{"compound": "bare Si(001) slab with the (2×1) reconstruction", "system": "band of the Si-H stretch of SiH bonded to three Si (one mode per cell) at the reacting site after the step Si2H6(g) → Si2H5* + H* (at neighbouring atoms of two dimers in one row (bare Si and bare Ge)), supercell cross-section 2.4 nm²", "method": "PBEsol", "remark": "not checked against measurements; the product may have lower forms", "surface-normal component of the infrared intensity per cell [km/mol]": 9.1}
{"compound": "SiO₂(101) (α-cristobalite, 4.9 single silanols/nm²)", "system": "band of the rock of CH3 bonded to C (mixed with the wag of CH2 bonded to C and Si; C-C stretch of CH2 bonded to C and Si; the higher in wavenumber of 2 such; one mode per cell) at the reacting site after the step O-H* + Si(nPr)Cl3 → O-Si(nPr)Cl2* + HCl, supercell cross-section 1.6 nm²", "method": "PBEsol", "remark": "not checked against measurements; the product may have lower forms; rough, from few k-points", "per-cell infrared absorption intensity summed over x and y in the surface plane [km/mol]": 35}
{"compound": "β-Si3N4(0001) with 6.0 Si-H and 6.0 NH per nm²", "system": "band of the bend of SiH bonded to three N (mixed with the antisymmetric Si-N stretch of NH bonded to two Si; the higher in wavenumber of 2 such; 3 modes per cell), supercell cross-section 1.5 nm²", "method": "PBEsol", "remark": "not checked against measurements; less sure, as it couples to atoms that were held", "surface-normal component of the infrared intensity per cell [km/mol]": 15}